Computed values

Task: estimate the LAK on r²SCAN geometries result for a Ga atom (bonded to 5 O; to 4 O without the defect; 3.00 Å from the defect) at an O vacancy holding two H (charge 0; as two H on metals; the missing O was bonded to 2 Ga and 1 Zn; nearest metals Ga at 1.7 Å, Zn at 1.8 Å, Ga at 2.1 Å, Ga at 3.0 Å and Ga at 3.3 Å) in amorphous Ga-Zn oxide (Ga:Zn = 2:1) (remark: such values missed their lab check; a learned potential made the glass).
Answer: C_Q (e²qQ/h) of ⁷¹Ga -11.8 MHz

Q: What does LAK on r²SCAN geometries give for a Ga atom (bonded to 4 O; 3.21 Å from the defect) at interstitial H (charge -1; as H on metal; nearest metals In at 1.8 Å, In at 3.0 Å, Ga at 3.1 Å, Ga at 3.2 Å and Ga at 3.2 Å) in In-Ga-Zn oxide (amorphous, 1:4:1 metal atomic ratio) (remark: such values missed their lab check; a learned potential made the glass; usually not the lowest form at this charge; includes a lasting rearrangement of the glass)?
A: The C_Q (e²qQ/h) of ⁷¹Ga is 27.7 MHz.

Q: What does LAK on r²SCAN geometries give for a Ga atom (bonded to 4 O; 3.86 Å from the defect) at interstitial H (charge -1; as H on metal; nearest metals Ga at 1.6 Å, Ga at 2.3 Å, Ga at 2.6 Å, Ga at 3.0 Å and Ga at 3.2 Å) in amorphous gallium zinc oxide with an atomic Ga:Zn ratio of 5:1 (remark: such values missed their lab check; a learned potential made the glass; usually not the lowest form at this charge)?
A: The C_Q (e²qQ/h) of ⁷¹Ga is 15.2 MHz.

Task: estimate the HSE06 on r²SCAN geometries result for a Ga atom (bonded to 5 O; 2.48 Å from the defect) at interstitial H (charge +1; as a hydroxyl; nearest metals Ga at 2.5 Å, Ga at 2.6 Å, In at 2.8 Å, Ga at 2.8 Å and Ga at 2.8 Å) in amorphous indium gallium oxide with an atomic In:Ga ratio of 1:5 (remark: such values missed their lab check; a learned potential made the glass; includes a lasting rearrangement of the glass).
Answer: C_Q (e²qQ/h) of ⁷¹Ga -15.4 MHz

Task: estimate the HSE06 on r²SCAN geometries result for a Ga atom (with a share of the trapped electrons; neighbours O at 1.89, 1.89 and 1.93 Å; nearest metal Ga at 2.54 Å; 4.1 Å from the defect) at interstitial H (charge -1; as a hydroxyl; nearest metals Ga at 2.4 Å, Ga at 2.5 Å, Ga at 2.7 Å, Ga at 2.7 Å and Ga at 2.8 Å) in amorphous Ga2O3 (remark: such values missed their lab check; a learned potential made the glass; metals trap two of the electrons).
Answer: C_Q (e²qQ/h) of ⁷¹Ga -25.1 MHz and η (EFG) 0.46